| compound | space group | case | method | result | experimental value |
|---|---|---|---|---|---|
| ordered Ta$_{0.5}$Nb$_{0.5}$Ir | P4/mmm, #123 | +1.6% equibiaxial strain in (001), other strain components zero | PBE | density of states within about 0.2 eV of the Fermi energy 0.808 states/eV per atom | - |
| Hg$_2$PBr | P3m1, #156 | - | TPSS | density of states within about 0.2 eV of the Fermi energy 0.275 states/eV per atom; average Fermi velocity 6.165 10⁵ m/s | - |
| simple cubic germanium | Pm$\bar{3}$m, #221 | - | vdW-DF-cx | density of states within about 0.2 eV of the Fermi energy 0.476 states/eV per atom; average Fermi velocity 14.03 10⁵ m/s; shear modulus (VRH average) 22.79 GPa; VRH Young's modulus 61.33 GPa; single-crystal elastic constant C11 144.1 GPa; single-crystal elastic constant C12 27.10 GPa | Ge (Fd-3m): shear modulus 54.5 GPa (isotropic aggregate from single-crystal elastic constants), Young's modulus 132 GPa |
| ordered GaAs$_{0.5}$Sb$_{0.5}$ | P$\bar{4}$m2, #115 | pressurized to 3 GPa | PBEsol | density of states within about 0.2 eV of the Fermi energy 0.381 states/eV per atom | - |
| BiNb2SbS4 | P-3m1 | - | revPBE | density of states within about 0.2 eV of the Fermi energy 0.242 states/eV per atom | - |
| hafnium ditelluride | P$\bar{3}$m1, #164 | - | r²SCAN+rVV10 | density of states within about 0.2 eV of the Fermi energy 0.146 states/eV per atom | - |
| W$_2$Mo | P$\bar{3}$m1, #164 | +1.5% equibiaxial strain in (0001), other strain components zero | PBEsol | density of states within about 0.2 eV of the Fermi energy 0.507 states/eV per atom; average Fermi velocity 7.643 10⁵ m/s; E$_{strained}$ − E$_{unstrained}$ 15.17 meV per atom; direction-averaged in-plane stress σ$_{ip}$ (positive for tension) 10.01 GPa | - |
| ZrTaSiGe | Pmm2, #25 | -1% (010) biaxial strain | PBEsol | density of states within about 0.2 eV of the Fermi energy 0.432 states/eV per atom; E$_{strained}$ − E$_{unstrained}$ 2.085 meV per atom; direction-averaged in-plane stress σ$_{ip}$ (positive for tension) -1.819 GPa | - |